Calculated properties

PtFeO₂ in R-3m, #166, (11-20)-oriented surface, 4.2 Å slab; GGA-PBEsol (remark: doubtful); WF: 4.6 eV